Calculated properties

Crystal & System & Functional & Remark & Isotropic part of the ²⁹Si hyperfine tensor [MHz] & A$_{dip}$(²⁹Si) (A∥ = A$_{iso}$ + 2A_dip) [MHz] \\
\hline
Si & interstitial W atom, charge +1, spin 1/2, about C3v symmetry, nucleus: Si with 4 Si at 2.36 to 2.47 Å and 1 W at 2.73 Å, 2.73 Å from the atom with the most spin, mean of 3 alike & PBEsol on HSE06 geometries & sensitive to the k-mesh; the isotropic part lacks core polarization & -4.37 & -5.41 \\